DFT results

α-quartz SiO₂(0001), geminal silanol density 9.7 nm⁻², OH-to-Cl conversion 9.7 nm⁻², recoil ejection of SiCl3 from the surface, 15.58 eV center-of-mass recoil of SiCl₃ along the outward normal, with its Si atom 1.94 Å below the highest atom and 1 Si-O bond to the substrate, cell area 1.44 nm², T = 0 K, one trajectory; r2SCAN molecular dynamics; force pulling the SiCl3 back (at 218.84 fs): -0.50 eV/Å; force pulling the SiCl3 back (at 269.05 fs): -0.15 eV/Å; force pulling the SiCl3 back (at 317.05 fs): -0.08 eV/Å; force pulling the SiCl3 back (at 364.71 fs): -0.04 eV/Å; force pulling the SiCl3 back (at 409.71 fs): -0.07 eV/Å